Computed values

compound & symmetry & system & functional & result \\
\hline
B₂CoMo₂ & - & film with its surfaces parallel to the (100) planes, approximately 11 Å thick, with Rh on the outermost Co sites & DFT-r2SCAN & density of states within about 0.2 eV of the Fermi level 0.667 states/eV per atom \\
As₃Ca₂La₄N₂ & #139 & neutral V_As defect (8-fold site), 33-atom supercell & DFT (LDA) & density of states within about 0.4 eV of the Fermi level 0.291 states/eV per atom \\